Simulation summary

r2SCAN gives the (101̄2) face of Sr₆HfZr₂Ge₂SiO₁₈ (space group P3̄, no. 147) a γ_surf of 1.28 J m-2.